Simulation summary

At the rev-vdW-DF2 level, fluorine adatom on a free-standing trigonal-prismatic (2H) WTe2 monolayer (remark: a carrier spreads over the cell; one charge is never the lowest in HSE06 (negative U); its spin or shape changed in this method; such values missed their lab check) shows a charge-state transition level (+/0) referenced to the VBM of 0.10 eV, a charge-state transition level (+/0) under the CBM of 1.00 eV, a charge-state transition energy E(+1/0) on the absolute vacuum scale of -4.80 eV, a charge-state transition level (0/-) referenced to the VBM of 0.34 eV, a charge-state transition level (0/-) under the CBM of 0.76 eV and a charge-state transition energy E(0/-1) on the absolute vacuum scale of -4.56 eV.
At the RPBE ΔSCF on r2SCAN+rVV10 geometries level, a C atom (bonded to H and 2 C, and to Ta of the surface; C-C 1.37 to 1.48 Å, C-surface Ta 2.82 Å; one of 4 alike) of intact adsorbed benzene on clean, distorted cubic TaN(100) surface (adsorbed at a surface density of 0.65 × 10¹⁴ per cm²) (remark: its lab check passed, but had no case like this; the thin slab distorts; the surface is metastable, as it has a lower form; the slab is probably too thin, so it may be 0.4 eV off) shows a C 1s binding energy (referenced to the Fermi level, calibrated to one measured line) of 284.54 eV.
According to PBEsol on HSE06 geometries, Be_C in 4H-SiC (4H, charge +1, spin 3/2, on the quasi-cubic C site, C3v symmetry) (remark: this charge is never the stable one) has a N↑ − N↓ summed over all Be atoms of 0.88 electrons, a N↑ − N↓ summed over all C atoms of 1.05 electrons and a N↑ − N↓ summed over all Si atoms of 1.07 electrons.
According to r2SCAN on r2SCAN+rVV10 geometries, an O atom (in C4H10O2Sb; bonded to C and Sb; one of 2 alike) of the adsorbed product of the step N-H* + Sb(OEt)3 → N-Sb(OEt)2* + EtOH on NH2/NH-terminated β-Si3N4(0001) with 6.0 NH2 nm⁻² and 6.0 NH nm⁻² (adsorbed at a surface density of 0.67 × 10¹⁴ per cm²) (remark: the product may have lower forms) has an O Bader charge (ground state) of -1.19 e and an initial-state O 1s CLS range over like atoms (max − min) of 0.08 eV.
At the LC-ωPBE-D3(BJ)/SMD//B3LYP-D4 level, the Si–O bond-breaking step in the wet etching of SiO2 (modeled by the Si(OSiH3)2F-OSiH3 cluster) by CH3COOH(aq) (extra explicit waters: 3, etchant: 1 M, mechanism: associative, path: alternative to the lowest found) (remark: this method missed its lab check) shows a Δ‡G at 25 °C (greatest increase from the reactants or any preceding local minimum) of 80.2 kJ/mol.
At the PBE0-D3(BJ)//ωB97X-D3(BJ) level, the gas-phase dissociative electron attachment e⁻ + YPhCl2 → YPhCl + Cl⁻ (remark: not checked against measurements) shows a thermodynamic energy threshold E_thr at 0 K of 1.77 eV.
According to r2SCAN+rVV10, the reaction N2H4 → NHNH2* + H* (dissociative adsorption) on clean monoclinic HfO2 (-111) surface (simulation box cross-sectional area: 1.31 nm2) (remark: so low a frequency is only rough) has a lower bound on the imaginary frequency of the transition state of 180 1/cm.
According to r2SCAN on r2SCAN+rVV10 geometries, a Si atom (in a molecule with no bond to the surface; bonded to 4 I) of intact adsorbed SiI4 on amorphous SiO2 with a surface OH density of 4.1 nm⁻² (adsorbed at a surface density of 0.69 × 10¹⁴ per cm²) (remark: one small patch, and a learned potential made the glass; the surface is metastable, as it has a lower form) has a Si Bader charge (ground state) of 1.90 e, a Bader charge of Si with the core hole (hole charge included) of 0.37 e and a Bader electrons gained by the adsorbate upon core-hole creation (overestimates the charge transfer) of 0.08.